According to PBEsol, PbCd2SSe2 (Cm) (remark: without LO-TO splitting) has a highest Γ-point phonon frequency of 272 1/cm.

At the PET-MAD-S 1.6 (machine-learned potential) level, ordered W0.75Mo0.25O3 (Pmmm) (remark: without LO-TO splitting) shows a highest Γ-point phonon frequency of 966 1/cm.